Simulation summary

Crystal & Space group & System & Theory & Remark & Result & observed \\
\hline
monoclinic SnNbO4 & Cm & - & DFT-r2SCAN & - & shear modulus 61 GPa; elastic modulus (E) 161 GPa & - \\
double perovskite Sr2CoNbO6 (3 1 1) surface & Fm-3m & without spin polarization & DFT-r2SCAN & may be polar & surface energy 2.03 J/m^2 & - \\
hexagonal SmMgIn & P-62m & - & DFT-r2SCAN & - & shear modulus 42 GPa; elastic modulus (E) 100 GPa & - \\
tetragonal ZrIn3 & I4/mmm & - & DFT-r2SCAN & - & compression modulus 85 GPa & - \\
triclinic Cu16In8Al7AsSe16S16 & P1 & - & r2SCANh & - & heat of formation -0.72 eV atom⁻¹ & - \\
orthorhombic GeS & Pnma & In on Ge's site & r2SCAN+rVV10, against HSE06's band edges & - & donor energy level below the bottom of the conduction band 1.23 eV; acceptor energy level EA measured from the top of the valence band 0.66 eV; deepest defect level measured from the nearest band edge 0.66 eV; defect-related photoluminescence (PL) peak energy 0.81 eV; classical barrier for nonradiative carrier capture 0.75 eV & - \\
orthorhombic trinickel boride & Pnma & Cl interstitial & DFT-r2SCAN & - & change in total cell magnetisation on addition of one chlorine atom 0.00 Bohr magnetons & - \\
Li2Ga2GeS6 & Fdd2 & - & DFT-r2SCAN & - & static permittivity εs in the screened Coulomb potential of a point charge 9.3 & - \\
zirconium nickel tin half-Heusler & - & - & DFT-r2SCAN & - & compression modulus 132 GPa & - \\
orthorhombic sodium niobate & Pnma & - & DFT-r2SCAN & - & shear modulus 48 GPa; elastic modulus (E) 116 GPa & - \\
stibioclaudetite (SbAsO3) & - & - & r2SCAN+D4 & - & magnetic moment per atom 0.00 Bohr magnetons per atom & - \\
orthorhombic Cd3SeS2 & Fdd2 & - & DFT-HSE06 & - & theoretical band gap 1.89 eV & - \\
hexagonal Pt2Si2Sb & P63/mmc & - & DFT-r2SCAN & - & compression modulus 142 GPa & - \\
tetragonal LaHg2Bi (1 1 1) surface & P4/mmm & - & RPBE & - & RPBE molecular adsorption energy of H2O -0.53 eV & - \\
orthorhombic Al10Si2O19 & Cmc21 & - & DFT-HSE06 & - & theoretical direct gap Eg^dir 5.39 eV; theoretical density 3.13 g/cm^3; energy relative to competing phases 73 meV atom⁻¹ & Al5SiO9.5 (alloy, mullite, Pbam): density = 3.1 g/cm³ (single crystal, 298 K) \\
cubic Ce3Pd3Bi4 (2 1 1) surface & I-43d & - & DFT-r2SCAN & - & r²SCAN adsorption energy E_ads of molecularly adsorbed H2S -0.67 eV & - \\